DFT results

r²SCAN run on Cd2Mg2SeTe3 (space group No. 38) finished: 50th-percentile optical transition energy = 5.228 eV
r²SCAN run on MgMoN2 (space group P63/mmc), +3% shear strain between [11-20] and [0001] finished: 50th-percentile optical transition energy = 4.864 eV, total energy per atom referenced to zero strain = 4.986 meV atom⁻¹, shear stress = 5.494 GPa
Hartree-Fock run on ZnHgSSe (space group No. 186) finished: 50th-percentile optical transition energy = 12.92 eV
r2SCAN+D3(BJ) run on BiCu2SbS2Cl4 (space group No. 38) finished: 50th-percentile optical transition energy = 4.723 eV